Calculated properties

At the r²SCAN+rVV10 shifted to the HSE06 gap level, Sr$_{2}$PmPaS$_{6}$ (P2$_{1}$/c) shows a real part of the refractive index at 589 nm with the electric field 7° off the a axis of 2.49, a refractive index at 589 nm for light polarized nearly perpendicular to the ab plane of 2.51 and a n$_{b}$(589 nm) of 2.52.